DFT results

InVSe2 in Cm / r²SCAN+rVV10 / average Bader volume of In: 28.4 Å^3 / average Bader volume of V: 10.6 Å^3 / average Bader volume of Se: 27.4 Å^3
SnH6C2OSF2 in P-1 / r²SCAN+rVV10 / hole mass 11° off the c-axis: 1.8 m_e / valence-band hole effective mass at an angle of 10° to a: 4.0 m_e / effective mass of holes at 8° to the ac-plane normal: 8.2 m_e
orthorhombic SbAsTe3 in #62 / r²SCAN+rVV10 / bulk modulus K: 26 GPa
triclinic NbS2I2 in #2 / r²SCAN+rVV10 / energy above the hull (EAH): 0.0 meV per atom / cohesion energy: 3.95 eV per atom / D_calc: 4.73 g/cm³ / formation energy per atom including spin-orbit coupling: -0.770 eV per atom
cubic BaSrMgSn in #216 / r2SCAN / λ at the reflectance dip: 740 nm / reflectance R(λ_dip): 46 %
monoclinic La6SiTe5 in #12 / r²SCAN+rVV10 / electronic density of states at the Fermi level N(E_F): 0.52 per eV per atom
orthorhombic CoSbSe in #31 / r2SCAN / interband contribution to ε_2 at 3 eV: 19 / interband contribution to ε_2 at 5 eV: 11
Sr3Fe2O7 in I4/mmm / r²SCAN+U / bulk modulus K: 139 GPa